Simulation summary

Compound & Symmetry & Theory & Volume per atom [Å3/atom] \\
\hline
cubic Ti3ZnO & No. 221 & r²SCAN & 13.7 \\